Simulation summary

Ti6Si2P [P-62m] | r²SCAN | unscreened plasma frequency 2.37 eV | vF,rms 3.21 ×10⁵ m/s | ρ0λ product 28.9 ×10⁻¹⁶ Ω m² | smallest principal plasma frequency 1.68 eV | maximum Drude plasma frequency 3.35 eV | product of resistivity and electron mean free path along the most favourable axis 14.5 ×10⁻¹⁶ Ω m²
Y2IrAl7Ge4 [P-421m] | r²SCAN | unscreened plasma frequency 1.66 eV | vF,rms 3.59 ×10⁵ m/s | ρ0λ product 73.0 ×10⁻¹⁶ Ω m² | smallest principal plasma frequency 1.28 eV | maximum Drude plasma frequency 1.83 eV | product of resistivity and electron mean free path along the most favourable axis 61.9 ×10⁻¹⁶ Ω m²
Zr4CuC2 [Cmcm] | r²SCAN | unscreened plasma frequency 2.41 eV | vF,rms 2.38 ×10⁵ m/s | ρ0λ product 22.4 ×10⁻¹⁶ Ω m² | smallest principal plasma frequency 1.83 eV | maximum Drude plasma frequency 3.23 eV | product of resistivity and electron mean free path along the most favourable axis 13.6 ×10⁻¹⁶ Ω m²
intermetallic ScMgNi [Cmcm] | r²SCAN | unscreened plasma frequency 4.45 eV | vF,rms 4.74 ×10⁵ m/s | ρ0λ product 12.7 ×10⁻¹⁶ Ω m² | smallest principal plasma frequency 4.14 eV | maximum Drude plasma frequency 4.78 eV | product of resistivity and electron mean free path along the most favourable axis 11.6 ×10⁻¹⁶ Ω m²
L12 TiRh₃ | r²SCAN | unscreened plasma frequency 6.08 eV | vF,rms 4.92 ×10⁵ m/s | ρ0λ product 7.13 ×10⁻¹⁶ Ω m²
intermetallic GdZnGa [P6₃/mmc] | r²SCAN | unscreened plasma frequency 4.09 eV | vF,rms 4.91 ×10⁵ m/s | ρ0λ product 16.0 ×10⁻¹⁶ Ω m² | smallest principal plasma frequency 3.75 eV | maximum Drude plasma frequency 4.68 eV | product of resistivity and electron mean free path along the most favourable axis 11.5 ×10⁻¹⁶ Ω m²
CaLaY2Bi4 [P2/m] | r2SCAN+rVV10 | unscreened plasma frequency 2.70 eV | vF,rms 4.88 ×10⁵ m/s | ρ0λ product 36.0 ×10⁻¹⁶ Ω m² | smallest principal plasma frequency 2.43 eV | maximum Drude plasma frequency 2.83 eV | product of resistivity and electron mean free path along the most favourable axis 33.1 ×10⁻¹⁶ Ω m²
intermetallic YMg₂Ag₂Sn₂ [R3̄m] | r²SCAN | unscreened plasma frequency 4.41 eV | vF,rms 7.82 ×10⁵ m/s | ρ0λ product 21.8 ×10⁻¹⁶ Ω m² | smallest principal plasma frequency 4.36 eV | maximum Drude plasma frequency 4.43 eV | product of resistivity and electron mean free path along the most favourable axis 20.5 ×10⁻¹⁶ Ω m²
Pr3Pt3Sb4 [I-43d] | r²SCAN | unscreened plasma frequency 1.44 eV | vF,rms 1.71 ×10⁵ m/s | ρ0λ product 46.1 ×10⁻¹⁶ Ω m²
intermetallic Nb₅MnRu₆ [Immm] | r²SCAN | unscreened plasma frequency 2.69 eV | vF,rms 2.74 ×10⁵ m/s | ρ0λ product 21.5 ×10⁻¹⁶ Ω m² | smallest principal plasma frequency 2.43 eV | maximum Drude plasma frequency 2.88 eV | product of resistivity and electron mean free path along the most favourable axis 17.6 ×10⁻¹⁶ Ω m²
barium lanthanum scandium oxide BaLa₂ScO₅ [Immm] | r²SCAN | unscreened plasma frequency 1.29 eV | vF,rms 2.48 ×10⁵ m/s | ρ0λ product 79.3 ×10⁻¹⁶ Ω m² | smallest principal plasma frequency 1.04 eV | maximum Drude plasma frequency 1.68 eV | product of resistivity and electron mean free path along the most favourable axis 53.7 ×10⁻¹⁶ Ω m²
NaPd2Ge2 [I4/mmm] | r²SCAN | unscreened plasma frequency 5.45 eV | vF,rms 7.44 ×10⁵ m/s | ρ0λ product 12.7 ×10⁻¹⁶ Ω m² | smallest principal plasma frequency 5.43 eV | maximum Drude plasma frequency 5.49 eV | product of resistivity and electron mean free path along the most favourable axis 12.3 ×10⁻¹⁶ Ω m²
V4InAlN2 [P-6m2] | r²SCAN | unscreened plasma frequency 2.52 eV | vF,rms 2.41 ×10⁵ m/s | ρ0λ product 20.3 ×10⁻¹⁶ Ω m² | smallest principal plasma frequency 1.14 eV | maximum Drude plasma frequency 2.98 eV | product of resistivity and electron mean free path along the most favourable axis 15.2 ×10⁻¹⁶ Ω m²
intermetallic YMgRhCu [F4̄3m] | r²SCAN | unscreened plasma frequency 5.70 eV | vF,rms 5.88 ×10⁵ m/s | ρ0λ product 9.55 ×10⁻¹⁶ Ω m²
intermetallic TmPdGa₂ [Cmcm] | r²SCAN | unscreened plasma frequency 4.63 eV | vF,rms 6.47 ×10⁵ m/s | ρ0λ product 15.4 ×10⁻¹⁶ Ω m² | smallest principal plasma frequency 4.48 eV | maximum Drude plasma frequency 4.82 eV | product of resistivity and electron mean free path along the most favourable axis 13.6 ×10⁻¹⁶ Ω m²
CaRu2GeC [Cmcm] | r²SCAN | unscreened plasma frequency 3.61 eV | vF,rms 3.35 ×10⁵ m/s | ρ0λ product 13.4 ×10⁻¹⁶ Ω m² | smallest principal plasma frequency 2.83 eV | maximum Drude plasma frequency 3.96 eV | product of resistivity and electron mean free path along the most favourable axis 11.1 ×10⁻¹⁶ Ω m²
As1 C2 Sc4 Sn1 [P6̄m2] | r²SCAN | unscreened plasma frequency 4.91 eV | vF,rms 8.93 ×10⁵ m/s | ρ0λ product 18.6 ×10⁻¹⁶ Ω m² | smallest principal plasma frequency 0.24 eV | maximum Drude plasma frequency 6.01 eV | product of resistivity and electron mean free path along the most favourable axis 12.4 ×10⁻¹⁶ Ω m²
intermetallic Ti₃Mn₂Al [P4/mmm] | r²SCAN | unscreened plasma frequency 3.15 eV | vF,rms 3.71 ×10⁵ m/s | ρ0λ product 20.0 ×10⁻¹⁶ Ω m² | smallest principal plasma frequency 1.88 eV | maximum Drude plasma frequency 3.62 eV | product of resistivity and electron mean free path along the most favourable axis 15.2 ×10⁻¹⁶ Ω m²
molybdenum carbide Mo₂C [R3̄m] | r²SCAN | unscreened plasma frequency 6.08 eV | vF,rms 5.97 ×10⁵ m/s | ρ0λ product 8.26 ×10⁻¹⁶ Ω m² | smallest principal plasma frequency 5.24 eV | maximum Drude plasma frequency 6.46 eV | product of resistivity and electron mean free path along the most favourable axis 7.34 ×10⁻¹⁶ Ω m²
CaAgAu [C2/m] | r²SCAN | unscreened plasma frequency 4.97 eV | vF,rms 8.27 ×10⁵ m/s | ρ0λ product 17.2 ×10⁻¹⁶ Ω m² | smallest principal plasma frequency 4.29 eV | maximum Drude plasma frequency 5.34 eV | product of resistivity and electron mean free path along the most favourable axis 14.5 ×10⁻¹⁶ Ω m²
intermetallic ZrCo₂Pt [P4/mmm] | r²SCAN | unscreened plasma frequency 4.03 eV | vF,rms 4.02 ×10⁵ m/s | ρ0λ product 15.0 ×10⁻¹⁶ Ω m² | smallest principal plasma frequency 3.78 eV | maximum Drude plasma frequency 4.15 eV | product of resistivity and electron mean free path along the most favourable axis 14.2 ×10⁻¹⁶ Ω m²
intermetallic Mg₂HfPd₃ [Cmmm] | r²SCAN | unscreened plasma frequency 5.29 eV | vF,rms 6.65 ×10⁵ m/s | ρ0λ product 12.7 ×10⁻¹⁶ Ω m² | smallest principal plasma frequency 3.65 eV | maximum Drude plasma frequency 6.38 eV | product of resistivity and electron mean free path along the most favourable axis 9.10 ×10⁻¹⁶ Ω m²
bismuth indium telluride BiIn₃Te₂ [I4/mmm] | r2SCAN+rVV10 | unscreened plasma frequency 5.82 eV | vF,rms 10.8 ×10⁵ m/s | ρ0λ product 16.1 ×10⁻¹⁶ Ω m² | smallest principal plasma frequency 4.53 eV | maximum Drude plasma frequency 6.37 eV | product of resistivity and electron mean free path along the most favourable axis 13.2 ×10⁻¹⁶ Ω m²
intermetallic Mg₂Ga₃ [P4/mbm] | r²SCAN | unscreened plasma frequency 7.61 eV | vF,rms 11.2 ×10⁵ m/s | ρ0λ product 9.95 ×10⁻¹⁶ Ω m² | smallest principal plasma frequency 7.38 eV | maximum Drude plasma frequency 7.72 eV | product of resistivity and electron mean free path along the most favourable axis 9.68 ×10⁻¹⁶ Ω m²
Sc4Ru3Au [P4/mmm] | r²SCAN | unscreened plasma frequency 4.37 eV | vF,rms 5.67 ×10⁵ m/s | ρ0λ product 15.7 ×10⁻¹⁶ Ω m² | smallest principal plasma frequency 4.20 eV | maximum Drude plasma frequency 4.69 eV | product of resistivity and electron mean free path along the most favourable axis 14.2 ×10⁻¹⁶ Ω m²
intermetallic Cu₈Zn₂Al [C2/m] | r²SCAN | unscreened plasma frequency 8.15 eV | vF,rms 10.8 ×10⁵ m/s | ρ0λ product 8.27 ×10⁻¹⁶ Ω m² | smallest principal plasma frequency 7.73 eV | maximum Drude plasma frequency 8.39 eV | product of resistivity and electron mean free path along the most favourable axis 7.83 ×10⁻¹⁶ Ω m²
intermetallic WCoIr₂ [Amm2] | r²SCAN | unscreened plasma frequency 2.66 eV | vF,rms 2.67 ×10⁵ m/s | ρ0λ product 21.4 ×10⁻¹⁶ Ω m² | smallest principal plasma frequency 2.00 eV | maximum Drude plasma frequency 3.24 eV | product of resistivity and electron mean free path along the most favourable axis 14.8 ×10⁻¹⁶ Ω m²
LaAu9In2 [R-3m] | r²SCAN | unscreened plasma frequency 4.06 eV | vF,rms 5.58 ×10⁵ m/s | ρ0λ product 18.2 ×10⁻¹⁶ Ω m² | smallest principal plasma frequency 3.93 eV | maximum Drude plasma frequency 4.31 eV | product of resistivity and electron mean free path along the most favourable axis 16.0 ×10⁻¹⁶ Ω m²
intermetallic Sc₉ZrAl₂ [P4/mmm] | r²SCAN | unscreened plasma frequency 1.49 eV | vF,rms 1.41 ×10⁵ m/s | ρ0λ product 33.6 ×10⁻¹⁶ Ω m² | smallest principal plasma frequency 1.42 eV | maximum Drude plasma frequency 1.62 eV | product of resistivity and electron mean free path along the most favourable axis 29.1 ×10⁻¹⁶ Ω m²
MoRu [Cmmm] | r²SCAN | unscreened plasma frequency 5.06 eV | vF,rms 5.54 ×10⁵ m/s | ρ0λ product 11.7 ×10⁻¹⁶ Ω m² | smallest principal plasma frequency 4.29 eV | maximum Drude plasma frequency 5.81 eV | product of resistivity and electron mean free path along the most favourable axis 8.44 ×10⁻¹⁶ Ω m²
intermetallic FePd [P4/nmm] | r²SCAN | unscreened plasma frequency 6.12 eV | vF,rms 5.77 ×10⁵ m/s | ρ0λ product 10.5 ×10⁻¹⁶ Ω m² | smallest principal plasma frequency 5.33 eV | maximum Drude plasma frequency 6.48 eV | product of resistivity and electron mean free path along the most favourable axis 9.14 ×10⁻¹⁶ Ω m²
intermetallic Sr₂Ni₃PdSn₄ [P4̄m2] | r²SCAN | unscreened plasma frequency 4.40 eV | vF,rms 5.48 ×10⁵ m/s | ρ0λ product 14.3 ×10⁻¹⁶ Ω m² | smallest principal plasma frequency 3.22 eV | maximum Drude plasma frequency 4.88 eV | product of resistivity and electron mean free path along the most favourable axis 11.3 ×10⁻¹⁶ Ω m²